Within r2SCAN, a Si vacancy near the SiO2/Si(111) interface (Si side of interface 2, 0.7 Å in, 1×O + 3×Si bonding) (remark: one site in one model; one charge is only metastable; the same calculation in HSE06 missed its lab check) is found to have an energy of the -1/-2 charge transition level above the valence-band maximum of silicon of 1.11 eV.
Within TASK, interstitial O near the HfO2/Si(001) interface (d = 0.6 Å into Si, interface 2, lower Si (001)/HfO2, q = +2: bonded to 2 Si, q = 0: bonded to 2 Si) (remark: one site in one model; the same calculation in HSE06 missed its lab check) is found to have an energy of the +2/0 charge transition level above the valence-band maximum of silicon of 0.20 eV.
Within r2SCAN, interstitial F near the Si4O5N2/Si(001) interface (site in a-Si4O5N2 at 0.6 Å from interface no. 2, coordinated by 1 Si in the +1 state and by 1 Si in the -1 state) (remark: one site in one model; includes a wider rearrangement of the stack; its rebonding leaves an atom further out short of a bond; the same calculation in HSE06 missed its lab check) is found to have an energy of the +1/0 charge transition level above the valence-band maximum of silicon of 0.36 eV.
interstitial Si near the interface of HfO2/SiO2 on Si(001) (2.6 Å into the amorphous SiO2 from interface 1, the upper (001) face of Si against SiO2, bonded to 2 O at charge +2, bonded to 1 O + 2 Si at charge -2) was studied in HISS (remark: one site in one model; one charge is only metastable; includes a wider rearrangement of the stack; the defect moves or rebonds away from this site; not converged with the cell's size; the same calculation in HSE06 missed its lab check), where its energy of the -1/-2 charge transition level above the valence-band maximum of silicon equals 1.80 eV.
an O vacancy near an interface of the ZrO2/SiO2/Si(001) stack (2.3 Å deep in a-SiO2 beyond interface no. 3 (second interface of SiO2 with ZrO2), site bound to 2 Si) was studied in HSE06 (remark: one site in one model; a metastable level; includes a wider rearrangement of the stack; not converged with the cell's size; this method missed its lab check), where its energy of the +2/+1 charge transition level above the valence-band maximum of silicon equals 1.00 eV, its depth of the (+2/+1) transition level below the Si conduction band edge equals 0.12 eV, its +2/+1 CTL referenced to the VBM of amorphous ZrO2 equals 4.30 eV, its E_CBM(a-ZrO2) − ε(+2/+1) equals 0.76 eV, its +2/+1 CTL referenced to the VBM of amorphous SiO2 equals 4.82 eV and its E_CBM(a-SiO2) − ε(+2/+1) equals 2.65 eV.
Within TASK, a silicon vacancy with 4 added hydrogen atoms near the interface of Si3N4 on silicon(001) (at a depth of 3.8 Å in the Si from interface 1) (remark: one site in one model; one charge is only metastable; the same calculation in HSE06 missed its lab check) is found to have an energy of the +2/+1 charge transition level above the valence-band maximum of silicon of -0.25 eV, an energy of the +2/0 charge transition level above the valence-band maximum of silicon of -0.63 eV and an energy of the +1/0 charge transition level above the valence-band maximum of silicon of -1.02 eV.
interstitial H near the Al2O3/Si(001) interface (0.8 Å into the a-Al2O3 layer from interface 2 with the lower (001) face of Si, bonds to 1 O when charged +1, to 1 Si when charged -1) was studied in TASK (remark: one site in one model; a metastable level in HSE06; the defect moves or rebonds away from this site; the same calculation in HSE06 missed its lab check), where its energy of the +1/0 charge transition level above the valence-band maximum of silicon equals 0.75 eV.
a Si vacancy near the Si2N2O/Si(001) interface (d = 5.2 Å into Si from interface 1, 4 bonded Si neighbours) was studied in TASK (remark: one site in one model; a nearby site is lower; a lower state of another sort isn't counted; the same calculation in HSE06 missed its lab check), where its energy of the 0/-1 charge transition level above the valence-band maximum of silicon equals 0.85 eV and its energy of the -1/-2 charge transition level above the valence-band maximum of silicon equals 0.97 eV.
Within TASK, O_i near the interfaces of Hf0.5Zr0.5O2 with a SiO2 interlayer on Si(001) (d = 0.1 Å into Si, interface 4, lower Si (001)/SiO2, q = 0: bonded to 2 Si, q = -2: bonded to 2 Si) (remark: one site in one model; one charge is only metastable; the defect moves or rebonds away from this site; not converged with the cell's size; the same calculation in HSE06 missed its lab check) is found to have an energy of the 0/-1 charge transition level above the valence-band maximum of silicon of 2.00 eV.